Simulation summary

We ran DFT-PBEsol on an ordered alloy with Nb substituting for 1 of 16 Mo atoms in molybdenum (Im-3m, No. 229) (Mo15Nb (Pm-3m), neutral cell, [100] uniaxial tension with lateral and shear stresses relaxed) (remark: not checked against measurements; earlier instabilities weren't tested) and found that its ideal strength in tension (first peak of the true stress vs. strain curve) is 29.9 GPa and its nominal tensile strain at the stress maximum is 12.5 %.